At the BEEF-vdW on rev-vdW-DF2 geometries level, an ordered monolayer of the carboxylic acid C11H5F17O2 (R-COOH → RCOO* + ½ H2, R = 1H,1H,2H,2H-perfluorodecyl) on pristine Cu(111) (areal density 3.64 nm⁻², 2-molecule supercell) (remark: not checked against measurements) shows an energy of reaction per attached molecule starting from the unfunctionalised substrate and the gas (negative if downhill) of -1.27 eV and a substrate workfunction (WF) before SAM deposition of 4.97 eV.